DFT results

| compound | case | functional | remark | maximum of the total ionization cross section σ_ion(E) for electron collisions [Å²] | peak position of the electron-impact ionization cross section [eV] |
|---|---|---|---|---|---|
| gaseous AlMe2(NMe2) | name: (dimethylamido)dimethylaluminium | binary-encounter-Bethe (BEB) theory on Hartree-Fock orbitals with an ωB97M-V threshold | not checked against measurements | 16.9 | 72 |